According to LDA, rhombohedral cesium thallium oxide (CsTlO2) in No. 166 (-2.25% biaxial strain in the (0001) plane, other dimensions held) has a strain energy per atom of 13.20 meV per atom and an average in-plane normal stress (+ tensile, − compressive) of -5.740 GPa.
According to HSE06, monoclinic In2S2Te in No. 9 has a θ_D from elastic constants of 167.6 K.
At the PET-MAD-S 1.6 (machine-learned potential) level, trigonal thallium lead gallium fluoride (TlPbGaF6) in No. 143 shows a lowest optical phonon frequency at Γ (imaginary shown as negative) of 56.70 cm^-1.
According to PET-OMAD-S (machine-learned potential), PtCu2Al in P4/mmm has an isotropic shear modulus μ (Hill approximation) of 69.20 GPa, a Hill-averaged Young's modulus of 183.2 GPa, an elastic stiffness constant C11 of 239.8 GPa, an elastic stiffness constant C12 of 155.2 GPa, an elastic stiffness constant C13 of 134.6 GPa and an elastic stiffness constant C33 of 231.0 GPa.